DFT results

Task: estimate the PBEsol result for hexagonal HgHf3B4 (P-6m2).
Answer: phonon-limited resistivity at 300 K along the best direction, with spin-orbit coupling 8.42 μΩ cm, ratio of the highest to the lowest resistivity by direction, with spin-orbit coupling 9.51, phonon-limited resistivity at 77 K by Ziman's formula, with spin-orbit coupling 1.90 μΩ cm, rise of the phonon-limited resistivity with temperature at 300 K, with spin-orbit coupling 0.393 % per K, Drude lifetime of the electrons at 300 K, with spin-orbit coupling 23.8 fs and plasma energy in PBEsol, with spin-orbit coupling 4.14 eV